DFT results

1. hexagonal NbSe2 (space group P6_3/mmc): r2SCAN+D3(BJ)-ATM+SOC density of states within about 0.4 eV of the Fermi level 0.609 states/eV per atom